* bond-breaking step Mo(CH2CHCH2)4* → Mo(CH2CHCH2)3(CH2CHCH)* + H* on hydrogen-precovered molybdenum (110), 11.4 H nm⁻², 1.75 nm² of surface per periodic cell: RPBE//rev-vdW-DF2 (remark: the reactant is unbound in this method, so this means little) forward activation barrier from the adsorbed reactant 0.38 eV
* the reaction SiH3CH3* → CH3* + SiH3* on Si-terminated tetragonal WSi2(112) precovered with 6.4 Br per nm², 1.24 nm² cell: optB88-vdW//rev-vdW-DF2 (remark: the same calculation in rev-vdW-DF2 missed its lab check on clean surfaces' barriers; the surface itself rearranges; the layer has a lower arrangement that the search missed; the layer rearranges into a higher form than its reference, and a lower one may exist; only an estimate, as no saddle converged) forward activation barrier from the adsorbed reactant 2.34 eV
* reaction Si3H8* → SiH3SiH2* + SiH3* on Si-terminated IrSi(011) (axes b < a < c) precovered with 5.1 F per nm², 1.57 nm² of surface per periodic cell: rev-vdW-DF2 (remark: this method missed its lab check on clean surfaces' barriers; an adsorbed state may be short-lived; it may split as it lands; the surface itself rearranges; only an estimate, as no saddle converged; further bonds break past the saddle) forward activation barrier from the adsorbed reactant 0.26 eV
* reaction Rh(EtCp)(cod)* → Rh(cyclo[CCH2CH2CHCHCH2CH2CH])(EtCp)* + H* on Rh(211) precovered with 11.2 H per nm², 1.78 nm² cell, cod: 1,5-cyclooctadiene: r²SCAN+rVV10//rev-vdW-DF2 (remark: the same calculation in rev-vdW-DF2 missed its lab check on clean surfaces' barriers; an adsorbate's ring lies on the surface, and has nearly left its metal; the barrier may be too high, as the path starts above the reactants' lowest state; the slab's lower magnetic state isn't used) forward activation barrier from the adsorbed reactant 0.64 eV
* CH3N(CH3)CHCH2* → N(CH3)2* + CH2CH* on Al-terminated NiAl(100): RPBE//rev-vdW-DF2 forward activation barrier from the adsorbed reactant 0.93 eV, transition-state energy referenced to the vapor-phase reactant -0.30 eV
* splitting of adsorbed NbF5 into adsorbed NbF4 and one fluorine adatom on Si-terminated NbSi2(10-12) with silicon predeposited at an areal density of 13.7 atoms/nm², 1.53 nm² of surface per periodic cell: rev-vdW-DF2 (remark: this method missed its lab check on clean surfaces' barriers; a ligand has nearly left the adsorbed molecule; the layer has a lower arrangement that the search missed) forward activation barrier from the adsorbed reactant 0.03 eV
* elementary step N(CH3)3* + * → CH3N(CH2)CH3* + H* on Ni2Al3(10-11) with Al termination: RPBE//rev-vdW-DF2 forward activation barrier from the adsorbed reactant 1.34 eV, transition-state energy referenced to the vapor-phase reactant 1.05 eV
* AlH(CH3)I(ads) → Al(CH3)I(ads) + H(ads) on Al/Cu-terminated θ-CuAl2(101): optB88-vdW//rev-vdW-DF2 (remark: the same calculation in rev-vdW-DF2 missed its lab check) forward activation barrier from the adsorbed reactant 0.21 eV, transition-state energy referenced to the vapor-phase reactant -1.42 eV
* chd* → cyclo[CH2CHCHCHCHCH]* + H* on Ru(0001) at a PF3 precoverage of 2.9 nm⁻², 1.02 nm² cell, chd: 1,3-cyclohexadiene: rev-vdW-DF2 (remark: this method missed its lab check on clean surfaces' barriers) forward activation barrier from the adsorbed reactant 0.06 eV, TS energy shift, covered minus clean surface, gas-referenced 0.08 eV
* dissociation of adsorbed SiBr3Cl to adsorbed SiBr3 and Cl on Sc/Si-terminated ScSi(010) (unit cell with c < a < b): optB88-vdW//rev-vdW-DF2 (remark: the same calculation in rev-vdW-DF2 missed its lab check; the path may rise further; it probably has a faster way to split; only an estimate, as no saddle converged; further bonds break past the saddle) forward activation barrier from the adsorbed reactant 0.00 eV, transition-state energy referenced to the vapor-phase reactant -3.43 eV
* reaction SiH3N(CH3)2* → SiH2N(CH3)2* + H* on Si-terminated PtSi(011) (axes b < a < c) precovered with 3.8 N(CH3)2 per nm², 1.58 nm² of surface per periodic cell: rev-vdW-DF2 (remark: this method missed its lab check on clean surfaces' barriers) forward activation barrier from the adsorbed reactant 0.30 eV
* CH3CH2CHC* dissociation to CH3CHCHC* + H* over Si-terminated HfSi(210) (lattice constants b < c < a): r²SCAN+rVV10//rev-vdW-DF2 (remark: the same calculation in rev-vdW-DF2 missed its lab check) forward activation barrier from the adsorbed reactant 0.50 eV
* the reaction RhCl(CO)2* → Rh(CO)2* + Cl* on Al/Rh-terminated RhAl(110) precovered with 5.9 Cl per nm², 1.01 nm² cell: optB88-vdW//rev-vdW-DF2 (remark: the same calculation in rev-vdW-DF2 missed its lab check on clean surfaces' barriers; an adsorbed state may be short-lived; the saddle has no imaginary mode on a rigid slab) forward activation barrier from the adsorbed reactant 0.00 eV
* the reaction SiCl3I* → SiCl3* + I* on Mo/Si-terminated tetragonal MoSi2(110): rev-vdW-DF2 (remark: this method missed its lab check) forward activation barrier from the adsorbed reactant 0.16 eV, transition-state energy referenced to the vapor-phase reactant -2.14 eV
* the reaction Co(acac)2* → Co(acac)* + acac* on Co/Si-terminated CoSi(100) precovered with 3.8 I per nm², 1.56 nm² cell, acac: acetylacetonate: RPBE//rev-vdW-DF2 (remark: a pose with a barely broken bond is lower; an adsorbed state may be short-lived; the surface itself rearranges; the search may have missed a lower arrangement of the layer; a lower path may have been missed; only an estimate, as no saddle converged; the reactant is unbound in this method, so this means little) forward activation barrier from the adsorbed reactant 0.58 eV
* the reaction Al(CH3CH(CH2)CH3)3I* → Al(CH3CH(CH2)CH3)3* + I* on Al-terminated D023-ZrAl3(110): rev-vdW-DF2 (remark: this method missed its lab check; an adsorbate has partly split; a reactant or product has no intact minimum) forward activation barrier from the adsorbed reactant 0.59 eV